First-principles data

r2SCAN run on BiAgSeF2 (space group Cmcm) finished: ΔHf = -1.40 eV atom⁻¹
r2SCAN run on LiNbO3-type ZnSnO3 (space group R3c), +2.25% uniaxial strain along [0001], other dimensions held finished: minimum optical phonon frequency ω_min at the Γ point (imaginary modes negative) = 99.34 1/cm, direction-averaged optical dielectric constant = 4.398, polarization-averaged long-wavelength refractive index = 2.097
LDA run on Ru2BaS4O2 (space group C2) finished: ΔHf = -1.06 eV atom⁻¹
r2SCAN run on Ni2BaP2 (space group I4/mmm), +3.6% biaxial strain in the (001) plane finished: calculated bandgap = 0.00 eV [measured: unstrained Ni2BaP2 (122 type, I4/mmm): band gap = 0 eV (a metal, no gap)]
SCAN run on VTiAs (space group P4/nmm) finished: atomic volume = 15.7 Å³/atom
MEAM (force field) run on Pd5Co (space group P-62m), +2.25% biaxial strain in the (10-10) plane, other dimensions held finished: strain energy = 21.03 meV atom⁻¹, half-trace of the in-plane stress tensor (compression negative) = 10.01 GPa
MACE-MPA-0 (machine-learned potential) run on Al4Cu3Ru (space group P4/mmm) finished: ΔHf = -0.35 eV atom⁻¹
HSE06 run on CuIrZrMg (space group F-43m) finished: minimum optical phonon frequency ω_min at the Γ point (imaginary modes negative) = 108.0 1/cm